According to r2SCAN, Sc₃Ti₃Rh₄In₆ intermetallic in Amm2, no. 38 has a heat of formation of -0.65 eV/atom.
According to PBEsol, Co2Pt in P-3m1 has a volume of 12.3 A^3/atom.